Computed values

1. pristine α-Al$_2$O$_3$(0001), C atom (bonded to 3 H and C; one of 8 alike) of intact adsorbed Ti(OiPr)4, areal coverage of 0.73 per square nanometer: HSE06 ΔSCF on r2SCAN+rVV10 geometries (remark: not checked against measurements) core-level C 1s binding-energy shift (relative to C bonded to 3 H and C in gaseous Ti(OiPr)4) -0.21 eV
2. gas-phase ion-pair formation e⁻ + Cr(CO)4(NCMe) → Cr(CO)4⁻ + MeCN⁺ + e⁻, NCMe: acetonitrile: PBE0-D3(BJ)//ωB97X-D3(BJ) (remark: not checked against measurements) thermodynamic threshold energy at 0 K 11.42 eV